{"compound": "In3Ga3PSb5", "space_group": "Pmm2", "method": "DFT-LDA", "mean density of states in a window of roughly ±0.4 eV centred on E_F [states/eV per atom]": 0.403}
{"compound": "stibnite Sb2S3", "space_group": "Pnma", "system": "+1.5% uniaxial strain along [001], other dimensions held", "method": "r2SCAN+D3(BJ)", "electron effective mass [mₑ]": 0.42}
{"compound": "arsenic monosulfide", "space_group": "C2/c", "system": "under an applied pressure of 4.5 GPa", "method": "TASK", "computed E_gap [eV]": 1.38, "expt.": "AsS (realgar, P21/c) at ambient pressure: band gap = 2.5 eV"}
{"compound": "GaScRbF7", "space_group": "Amm2", "system": "under uniaxial strain of +2.4% in the [001] direction", "method": "HSE", "computed E_gap [eV]": 7.05}
{"compound": "NbTl2O3F", "space_group": "I4mm", "system": "under uniaxial strain of -1.5% in the [100] direction", "method": "PET-OMat-S (machine-learned potential)", "cell volume per atom [Å3/atom]": 17.7}
{"compound": "PtCr2WC", "space_group": "P4/mmm", "system": "+1% equibiaxial strain in (001)", "method": "r²SCAN", "out-of-plane strain normal to (001) [%]": -0.270}
{"compound": "TiLi2Ag2S4", "space_group": "I-42m", "system": "+2% strain along [001], no Poisson relaxation", "method": "GGA-PBEsol", "absorption edge at α = 10 μm⁻¹ [eV]": 2.203, "power reflection coefficient at 589 nm [%]": 31.42, "refractive index at 589 nm": 3.528, "Im(ñ) at 589 nm": 0.276, "refractive index at 193 nm": 2.026, "Im(ñ) at 193 nm": 0.987}
{"compound": "AgZnTe2", "space_group": "I-42d", "method": "HSE", "computed E_gap [eV]": 0.00}